Simulation summary

Calculations on an interface-adjacent O vacancy for o-Hf0.5Zr0.5O2(100) on a-SiO2 (within non-crystalline SiO2, 0.6 Å from interface no. 1) with DFT-HSE06 (remark: one site in one model; shallow levels aren't counted; includes a wider rearrangement of the stack) yield a favored charge state at E_F = E_V of orthorhombic Hf0.5Zr0.5O2 of 2 e and a lowest-formation-energy charge state at the CBM of orthorhombic Hf0.5Zr0.5O2 of 0.00 e.
With TASK, we obtain for oxygen interstitial near the interface between orthorhombic Hf0.5Zr0.5O2(100) and amorphous Al2O3 (amorphous Al2O3 layer, 4.1 Å away from interface 1, bonded to 3 aluminum atom(s) when the charge is 0 and 3 when it is -2) (remark: one site in one model; shallow levels aren't counted; the defect moves or rebonds away from this site) a favored charge state at E_F = E_V of orthorhombic Hf0.5Zr0.5O2 of 0.00 e and a lowest-formation-energy charge state at the CBM of orthorhombic Hf0.5Zr0.5O2 of -2 e.